Crystal  Symmetry  Functional  Calculated electronic band gap [eV]  observed
KAlSeTe  P2_1  DSH  3.9  -
Ta2O5  Pmmn  DFT-HSE06  3.6  Ta2O5 (phase not stated): band gap 3.9 eV